First-principles data

amorphous InGaZnO4 with a low mass density of 5.53 g cm⁻³, O atom (of a hydroxyl; neighbours Zn at 1.97 Å (which has 4 O), Ga at 2.21 Å (5 O), In at 2.25 Å (6 O); H at 0.968 Å; 0.97 Å from the defect) at interstitial H (charge +1; as a hydroxyl; nearest metals Zn at 2.5 Å, Ga at 2.7 Å, In at 2.8 Å, Zn at 2.9 Å and Zn at 3.0 Å) by HSE06 on r²SCAN geometries (remark: such values missed their lab check; a learned potential made the glass) => nuclear quadrupole coupling constant C_Q of ¹⁷O -6.70 MHz, asymmetry parameter η of the electric field gradient tensor 0.29
amorphous In-Ga-Zn-O (In:Ga:Zn = 3:1:1), O atom (bonded to 3 In and 1 Ga; 3.31 Å from the defect) at interstitial H (charge +1; as a hydroxyl; nearest metals Ga at 2.6 Å, In at 2.6 Å, In at 2.6 Å, In at 3.0 Å and Zn at 3.2 Å) by LAK on r²SCAN geometries (remark: such values missed their lab check; a learned potential made the glass) => nuclear quadrupole coupling constant C_Q of ¹⁷O 2.24 MHz
a-InGaO (In:Ga = 2:1), O atom (of a hydroxyl; neighbours In at 2.08 Å (which has 6 O), In at 2.18 Å (5 O); H at 0.995 Å; 1.0 Å from the defect) at interstitial H (charge -1; as a hydroxyl; nearest metals In at 2.5 Å, Ga at 2.5 Å, In at 2.6 Å, In at 2.6 Å and In at 2.9 Å) by r2SCAN (remark: such values missed their lab check; a learned potential made the glass; it may ionize in a larger cell; metals trap two of the electrons, and in HSE06 such forms are almost never as stable as charge +1; includes a lasting rearrangement of the glass) => nuclear quadrupole coupling constant C_Q of ¹⁷O -4.08 MHz, asymmetry parameter η of the electric field gradient tensor 0.67
amorphous In-Ga-Zn-O (In:Ga:Zn = 2:1:1), O atom (neighbours Ga at 1.83 Å (which has 4 O), Zn at 1.92 Å (4 O), Zn at 1.98 Å (3 O); 2.83 Å from the defect) at interstitial H (charge -1; as H on metal; nearest metals Zn at 1.6 Å, In at 2.0 Å, In at 2.4 Å, Zn at 2.8 Å and Ga at 3.7 Å) by HSE06 on r²SCAN geometries (remark: such values missed their lab check; a learned potential made the glass; usually not the lowest form at this charge; includes a lasting rearrangement of the glass) => nuclear quadrupole coupling constant C_Q of ¹⁷O 5.76 MHz, asymmetry parameter η of the electric field gradient tensor 0.74
a-InGaO (In:Ga = 1:2), O atom (bonded to 1 In and 2 Ga at 1.84 to 2.19 Å), pristine structure from quench run 2 by HSE06 on r²SCAN geometries (remark: such values missed their lab check; a learned potential made the glass) => nuclear quadrupole coupling constant C_Q of ¹⁷O 5.12 MHz
amorphous In-Ga-Zn oxide (In:Ga:Zn = 4:1:1), O atom (bonded to 3 In and 1 Zn at 2.09 to 2.40 Å), defect-free, quenched sample 2 by HSE06 on r²SCAN geometries (remark: such values missed their lab check; a learned potential made the glass) => nuclear quadrupole coupling constant C_Q of ¹⁷O 3.35 MHz
amorphous In-Ga-Zn-O (In:Ga:Zn = 2:2:1), O atom (bonded to 2 In and 1 Ga; 3.18 Å from the defect) at interstitial H (charge +1; as a hydroxyl; nearest metals Zn at 2.4 Å, Zn at 2.4 Å, In at 2.7 Å, In at 3.4 Å and Ga at 3.5 Å) by HSE06 on r²SCAN geometries (remark: such values missed their lab check; a learned potential made the glass) => nuclear quadrupole coupling constant C_Q of ¹⁷O 4.68 MHz
amorphous In-Ga-Zn-O (In:Ga:Zn = 3:1:2), O atom (bonded to 4 In; 3.10 Å from the defect) at an O vacancy holding one H (charge -1; as H on metal; the missing O was bonded to 3 In and 1 Zn; nearest metals In at 1.7 Å, In at 2.1 Å, In at 2.5 Å, In at 2.7 Å and Zn at 3.7 Å) by HSE06 on r²SCAN geometries (remark: such values missed their lab check; a learned potential made the glass; it may ionize in a larger cell; metals trap two of the electrons, and in HSE06 such forms are almost never as stable as charge +1) => nuclear quadrupole coupling constant C_Q of ¹⁷O -1.61 MHz
amorphous In-Ga-Zn oxide (In:Ga:Zn = 2:1:2), O atom (bonded to 2 Ga and 2 Zn; 2.81 Å from the defect) at an O vacancy (charge +2; the missing O was bonded to 1 In and 2 Ga; nearest metals Ga at 2.6 Å, In at 2.7 Å, Ga at 2.8 Å, Zn at 3.3 Å and Ga at 3.3 Å) by r2SCAN (remark: such values missed their lab check; a learned potential made the glass) => nuclear quadrupole coupling constant C_Q of ¹⁷O -2.49 MHz, asymmetry parameter η of the electric field gradient tensor 0.88
amorphous In-Ga-Zn oxide (In:Ga:Zn = 4:2:3), O atom (bonded to 3 In; 3.61 Å from the defect) at an O vacancy (charge 0; the missing O was bonded to 3 In and 1 Zn; nearest metals In at 1.7 Å, In at 2.1 Å, Zn at 2.4 Å, In at 2.7 Å and Zn at 3.1 Å) by r2SCAN (remark: such values missed their lab check; a learned potential made the glass; it may ionize in a larger cell) => nuclear quadrupole coupling constant C_Q of ¹⁷O 4.37 MHz, asymmetry parameter η of the electric field gradient tensor 0.59
amorphous In-Ga oxide (In:Ga = 1:5), O atom (bonded to 2 In and 2 Ga; 2.84 Å from the defect) at interstitial H (charge +1; as a hydroxyl; nearest metals Ga at 2.3 Å, Ga at 2.4 Å, Ga at 2.5 Å, In at 3.1 Å and In at 3.2 Å) by LAK on r²SCAN geometries (remark: such values missed their lab check; a learned potential made the glass) => nuclear quadrupole coupling constant C_Q of ¹⁷O 1.99 MHz
amorphous In-Zn oxide (In:Zn = 1:1), O atom (bonded to 1 In and 3 Zn; 3.10 Å from the defect) at interstitial H (charge -1; as a hydroxyl; nearest metals In at 2.6 Å, In at 2.6 Å, Zn at 2.7 Å, In at 2.7 Å and In at 2.9 Å) by LAK on r²SCAN geometries (remark: such values missed their lab check; a learned potential made the glass; it may ionize in a larger cell; metals trap two of the electrons, and in HSE06 such forms are almost never as stable as charge +1; the sign means little, as η is near 1) => nuclear quadrupole coupling constant C_Q of ¹⁷O -2.48 MHz
a-InZnO (In:Zn = 1:3), O atom (bonded to 4 Zn at 1.98 to 2.01 Å), pristine structure from quench run 2 by r²SCAN with semicore states (remark: such values missed their lab check; a learned potential made the glass) => nuclear quadrupole coupling constant C_Q of ¹⁷O 1.76 MHz
amorphous In-Ga-Zn-O (In:Ga:Zn = 1:3:2), O atom (bonded to 1 In and 2 Ga; 3.93 Å from the defect) at interstitial H (charge +1; as a hydroxyl; nearest metals Zn at 2.4 Å, Zn at 2.5 Å, In at 2.6 Å, Ga at 2.6 Å and In at 2.7 Å) by HSE06 on r²SCAN geometries (remark: such values missed their lab check; a learned potential made the glass) => nuclear quadrupole coupling constant C_Q of ¹⁷O 6.66 MHz
a-InGaO (In:Ga = 1:1), O atom (bonded to 3 Ga; 2.82 Å from the defect) at an O vacancy holding two H (charge 0; as two H on metals; the missing O was bonded to 2 In and 1 Ga; nearest metals Ga at 1.9 Å, In at 2.1 Å, In at 2.2 Å, Ga at 3.6 Å and In at 3.7 Å) by r2SCAN (remark: such values missed their lab check; a learned potential made the glass) => nuclear quadrupole coupling constant C_Q of ¹⁷O 6.39 MHz, asymmetry parameter η of the electric field gradient tensor 0.49
amorphous In2O3, O atom (bonded to 4 In; 3.05 Å from the defect) at interstitial H (charge -1; as H on metal; nearest metals In at 1.9 Å, In at 2.0 Å, In at 2.9 Å, In at 3.0 Å and In at 3.2 Å) by HSE06 on r²SCAN geometries (remark: such values missed their lab check; a learned potential made the glass; usually not the lowest form at this charge) => nuclear quadrupole coupling constant C_Q of ¹⁷O -3.50 MHz